Calculated properties

rVV10 predicts that arsenic incorporated on the selenium sublattice (site 5 of 5) in Hf4ZrS5Se5 (space group Cm) (1 in every 10 substituted) has a ΔE_sub of 2.04 eV.
LDA predicts that scandium incorporated on the aluminum sublattice (site 1 of 2) in D022 TiAl3 (1 in every 27 substituted) (remark: doubtful: it includes the strain energy of another functional's geometry) has a ΔE_sub of 0.50 eV.